Formula; System; Method; Remark; In 1s binding energy shift in the initial-state approximation, relative to the In mean in the pristine film [eV]; Initial-state In 1s core-level shift (CLS) from the same atom's binding energy in the pristine structure [eV]
a-InGaZnO4 obtained at a quenching rate of 270 K ps⁻¹; "In atom (with a share of the trapped electrons; neighbours O at 2.14, 2.24, 2.25 and 2.48 Å; nearest metal In at 2.86 Å; 1.78 Å from the defect) at an O vacancy holding one H (charge -1; as H on metal; the missing O was bonded to 2 In and 1 Ga; nearest metals In at 1.8 Å, Ga at 2.1 Å, In at 2.4 Å, In at 3.5 Å and Ga at 3.5 Å)"; r²SCAN; "not checked against measurements; a learned potential made the glass; it may ionize in a larger cell; metals trap two of the electrons, and in HSE06 such forms are almost never as stable as charge +1; without the cell's charged background, about 0.2 eV higher per unit of positive charge; with the core hole its sign may differ"; 0.05; 0.03